Computed values

When an isolated 1.27 nm thick (101̄0) slab of TaN (P6̄m2) (10 atomic layers, unlike faces with the top one Ta-terminated) is calculated with DFT (r2SCAN), the relaxed interlayer spacing d_1,2 (layers numbered from the top) is 0.853 Å, the relaxed interlayer spacing d_2,3 (layers numbered from the top) is 1.683 Å and the relaxed interlayer spacing d_3,4 (layers numbered from the top) is 0.855 Å.